DFT results

Compound	Symmetry	System	Functional	Remark	Result
pyrite-type silicon diphosphide	-	-	PBEsol	-	DOS within ~0.4 eV of EF 0.135 states/eV per atom
ordered Zr0.75Ti0.25N	Pm-3m, No. 221	-	PBEsol	-	DOS within ~0.4 eV of EF 0.391 states/eV per atom; polycrystalline shear modulus in the Voigt-Reuss-Hill approximation 167.0 GPa; Young's modulus (Voigt–Reuss–Hill average) 416.1 GPa; highest zone-center phonon frequency of the computed cell 539.1 cm-1; mixing energy relative to TiN and ZrN in the Fm-3m structure 54.31 meV atom⁻¹; Poisson's ratio from the Hill-averaged bulk and shear moduli 0.245
ordered Hf0.5Ti0.5N	P4/mmm, No. 123	superlattice period 1 + 1	PBE	-	DOS within ~0.4 eV of EF 0.425 states/eV per atom; Drude plasma energy ħω_p averaged over directions 7.749 eV; ωp (basal plane) 7.757 eV; bare c-axis plasma frequency ωp,c 7.734 eV; ρ × λ (directional average) 6.380 10⁻¹⁶ Ω m²; resistivity–mean free path product in the basal plane 6.411 10⁻¹⁶ Ω m²
TaNbC	P3m1, No. 156	superlattice period 1 + 1	PBEsol	-	DOS within ~0.4 eV of EF 0.389 states/eV per atom; polycrystalline shear modulus in the Voigt-Reuss-Hill approximation 125.5 GPa; Young's modulus (Voigt–Reuss–Hill average) 323.2 GPa; highest zone-center phonon frequency of the computed cell 650.1 cm-1; Drude plasma energy ħω_p averaged over directions 3.043 eV; ωp (basal plane) 2.978 eV
YMg2B6	R-3m, No. 166	-	LDA	-	DOS within ~0.4 eV of EF 0.225 states/eV per atom
β-nickel monoaluminide	-	-	WC	-	DOS within ~0.4 eV of EF 0.430 states/eV per atom
ordered Mg0.75Cd0.25Ag	Im-3m, No. 229	-	PBE	-	DOS within ~0.4 eV of EF 0.278 states/eV per atom; mixing energy relative to MgAg and CdAg in the Pm-3m structure -3.713 meV atom⁻¹
SrMg2 Laves phase	-	-	LDA	-	DOS within ~0.4 eV of EF 0.736 states/eV per atom
Al2PN	P-4m2	-	LDA	-	DOS within ~0.4 eV of EF 0.145 states/eV per atom; polycrystalline shear modulus in the Voigt-Reuss-Hill approximation 60.85 GPa; Young's modulus (Voigt–Reuss–Hill average) 157.8 GPa; highest zone-center phonon frequency of the computed cell 546.2 cm-1; mixing energy relative to AlP and AlN in the F-43m structure 283.7 meV atom⁻¹; Poisson's ratio from the Hill-averaged bulk and shear moduli 0.297
B2 ruthenium aluminide	-	-	r²SCAN	-	DOS within ~0.4 eV of EF 0.702 states/eV per atom; Drude plasma energy ħω_p averaged over directions 8.036 eV; ρ × λ (directional average) 5.543 10⁻¹⁶ Ω m²
TaTiC2	P4/mmm, No. 123	-	rSCAN	doubtful	DOS within ~0.4 eV of EF 0.282 states/eV per atom
SrLa3	Pm-3m, No. 221	-	LDA	-	DOS within ~0.4 eV of EF 1.523 states/eV per atom; polycrystalline shear modulus in the Voigt-Reuss-Hill approximation 15.56 GPa; Young's modulus (Voigt–Reuss–Hill average) 38.83 GPa; highest zone-center phonon frequency of the computed cell 114.1 cm-1; mixing enthalpy (reference states: Sr and La, both in space group Fm-3m) 124.2 meV atom⁻¹; Poisson's ratio from the Hill-averaged bulk and shear moduli 0.248
bct tin	I4/mmm, No. 139	-	r²SCAN	-	DOS within ~0.4 eV of EF 0.508 states/eV per atom
V3Cr	Fm-3m	-	AM05	-	DOS within ~0.4 eV of EF 1.259 states/eV per atom
LiCa	P4/mmm, No. 123	-	PBEsol	-	DOS within ~0.4 eV of EF 0.932 states/eV per atom; highest zone-center phonon frequency of the computed cell 266.7 cm-1
LaCd	R-3m, No. 166	-	PBEsol	-	DOS within ~0.4 eV of EF 1.072 states/eV per atom; polycrystalline shear modulus in the Voigt-Reuss-Hill approximation 18.57 GPa; Young's modulus (Voigt–Reuss–Hill average) 49.61 GPa; C11 88.85 GPa; C12 36.02 GPa; C13 26.15 GPa
HfCo2Si2	I4/mmm, No. 139	-	LDA	-	DOS within ~0.4 eV of EF 0.525 states/eV per atom
VMo2B6	R-3m, No. 166	-	PBEsol	-	DOS within ~0.4 eV of EF 0.473 states/eV per atom; highest zone-center phonon frequency of the computed cell 891.2 cm-1
Mo	Im-3m	-	SCAN	-	DOS within ~0.4 eV of EF 0.581 states/eV per atom
pyrite-type platinum dibismuthide	Pa-3, No. 205	-	r²SCAN	doubtful	DOS within ~0.4 eV of EF 0.315 states/eV per atom
rocksalt niobium carbide	Fm-3m, No. 225	-	PW91	-	DOS within ~0.4 eV of EF 0.357 states/eV per atom
CuRh	P4/mmm	-	PBE	-	DOS within ~0.4 eV of EF 1.510 states/eV per atom; polycrystalline shear modulus in the Voigt-Reuss-Hill approximation 54.15 GPa; Young's modulus (Voigt–Reuss–Hill average) 148.0 GPa; mixing enthalpy (reference states: Rh and Cu, both in space group Fm-3m) 146.4 meV atom⁻¹; Poisson's ratio from the Hill-averaged bulk and shear moduli 0.366; vL (polycrystal) 4.973 km/s
A15 Nb3Ga	Pm-3n, No. 223	-	r²SCAN	-	DOS within ~0.4 eV of EF 1.210 states/eV per atom; highest zone-center phonon frequency of the computed cell 204.0 cm-1
bct indium	-	-	r²SCAN	-	DOS within ~0.4 eV of EF 0.413 states/eV per atom